DFT results

We ran r2SCAN+rVV10 on the point defect Be_{Pt} in CoPtO2 in R-3m, no. 166 (1/7 substitution) and found that its density of states within about 0.4 eV of the Fermi level is 0.102 states/eV per atom.
When the neutral point defect V_{O} (5-fold site) in NbSr6O8 in Fm-3m, no. 225 (calculated in a cell of 30 atoms) is calculated with LAK, the density of states within about 0.4 eV of the Fermi level is 0.437 states/eV per atom.
We ran DFT (LDA) on the point defect Mo_{Zr} in PdZrTe4 in P-3m1, no. 164 (1/4 substitution) and found that its density of states within about 0.4 eV of the Fermi level is 0.510 states/eV per atom, its spin polarisation near the Fermi level is 1.62 %, its net spin moment of the cell is 1.798 μB and its largest spin moment on one atom is 1.218 μB.
When the neutral point defect Cu_{Hf} in Zn3Cu2PtHf3 in P31m, no. 157 (calculated in a cell of 27 atoms) is calculated with DFT-HSE06, the density of states within about 0.4 eV of the Fermi level is 0.513 states/eV per atom.
We ran TM on the point defect Br_{Sn} in alpha-Sn (1/32 substitution) and found that its density of states within about 0.4 eV of the Fermi level is 0.170 states/eV per atom.
When AuNbTa4 in Amm2, no. 38 is calculated with DFT-HSE06, the density of states within about 0.4 eV of the Fermi level is 0.674 states/eV per atom and the energy of mixing from Nb5Au and Ta5Au in the Cmmm structure is -12.97 meV/atom.
We ran DFT (LDA) on the neutral point defect V_{Ni} in Sn2Ni in Fm-3m, no. 225 (calculated in a cell of 24 atoms) (remark: doubtful) and found that its density of states within about 0.4 eV of the Fermi level is 0.405 states/eV per atom.
When Mg substituting for Si (9-fold site) in Nb5Si3 in Fmmm (1 in 12) is calculated with DFT-PBEsol, the density of states within about 0.4 eV of the Fermi level is 0.401 states/eV per atom.